DFT-PBE gives SnSi5C6 (P3m1) a hole effective mass (harmonic mean over directions) of 0.619 m_e. DFT-PBEsol predicts that Cu2MnGaSe4 (I-4) (-0.8% biaxial strain in the (001) plane) has a magnetic moment per atom of 0.50 Bohr magnetons per atom. PBEsol+D3(BJ) gives a 2D form of SnS₂ (tin(IV) sulfide) (under an in-plane biaxial strain of +4.5%) an effective mass of electrons of 0.38 m_e. DFT (r2SCAN) predicts that B1 lead(II) selenide has a density of 8.091 g/cm^3, an average nearest-neighbor distance ⟨d_NN⟩ of 3.085 Å, a unit-cell parameter a of 6.170 Å and a ⟨d_NN⟩ (Se site, 6-fold coordination) of 3.085 Å. When it is measured, the density is 8.26 g/cm³ (rock salt) and a = 6.15 Å (NaCl type). PET-OMAD-S (machine-learned potential) gives vanadium niobium carbide (VNbC₂) (Imma) an incompressibility of 285 GPa. DFT-PBE gives ScTaO₄ (scandium tantalate) (Cmc2₁) ((100) biaxial strain, ε = +0.8%) a unit-cell parameter a of 3.732 Å, a b lattice parameter of 16.02 Å, a cell parameter along the c axis of 5.300 Å, a density of 6.077 g/cm^3, an average nearest-neighbor distance ⟨d_NN⟩ of 1.972 Å and a shortest center-to-vertex distance in the O coordination polyhedron of 1.849 Å. HSE06@PBE predicts that Li₆S₂HI (C2) ((001) biaxial strain, ε = -1.5%) has a calculated band gap of 4.00 eV. DFT-PBEsol predicts that strontium hafnium niobium oxide (Sr₂HfNbO₆) (Pmmm) has a DOS near E_F (about ±0.2 eV) of 0.222 states/eV per atom.